PBE gives tetragonal ordered W0.5Mo0.5Si2 (P4/mmm, no. 123) a density of states within about 0.4 eV of the Fermi level of 0.135 states/eV per atom.
PBEsol predicts that delta-Al3Ni2 (P-3m1) has a density of states within about 0.4 eV of the Fermi level of 0.276 states/eV per atom.
PBE gives Ga5Al3N3Sb4As (P3m1) a density of states within about 0.4 eV of the Fermi level of 0.223 states/eV per atom.
r2SCAN gives triclinic Pt2PbO4 (P-1, no. 2) (remark: doubtful) a density of states within about 0.4 eV of the Fermi level of 0.287 states/eV per atom.
SCAN predicts that trigonal Hf3Zr2TiC3N3 (P31m, no. 157) has a density of states within about 0.4 eV of the Fermi level of 0.300 states/eV per atom.
GFN1-xTB (tight binding) predicts that monoclinic Ge2SiC (Cm, no. 8) has a density of states within about 0.4 eV of the Fermi level of 0.070 states/eV per atom.
PBE predicts that Ir3Ge7-type molybdenum antimonide (remark: doubtful) has a density of states within about 0.4 eV of the Fermi level of 0.720 states/eV per atom.
PBEsol predicts that trigonal Ga2AlN2As (P3m1, no. 156) has a density of states within about 0.4 eV of the Fermi level of 0.152 states/eV per atom.
PBEsol gives trigonal Ga3AsSb2 (P3m1, no. 156) (remark: doubtful) a density of states within about 0.4 eV of the Fermi level of 0.046 states/eV per atom.
r2SCAN predicts that orthorhombic ordered Hf0.5Ti0.5Si (Pmc21, no. 26) (remark: doubtful: the average over energy may be far from the value at the Fermi level itself, and can even change the other way) has a density of states within about 0.4 eV of the Fermi level of 0.334 states/eV per atom.
LDA gives HfWCo2Si2 (Pmc21) a density of states within about 0.4 eV of the Fermi level of 0.539 states/eV per atom.
SCAN gives Hf4Sn3 (P6/mmm) a density of states within about 0.4 eV of the Fermi level of 0.572 states/eV per atom.
r2SCAN predicts that a neutral B vacancy (VB) in orthorhombic osmium diboride (24-atom cell) has a density of states within about 0.4 eV of the Fermi level of 0.173 states/eV per atom.
revPBE gives a Bi substitutional on Zr (BiZr) in rhombohedral HfZrCN (R3m, no. 160) (25% Bi) a density of states within about 0.4 eV of the Fermi level of 0.206 states/eV per atom.
r2SCAN predicts that Fe2As (P4/nmm) has a density of states within about 0.4 eV of the Fermi level of 0.764 states/eV per atom, a spin polarisation near the Fermi level of -34.85 % and a largest spin moment on one atom of 2.760 μB. Measurements on it find an ordered moment of 2.05 μB (Cu2Sb type, for Fe, site M(II)).
PBE predicts that trigonal HfTi2N3 (P-3m1, no. 164) has a density of states within about 0.4 eV of the Fermi level of 0.376 states/eV per atom.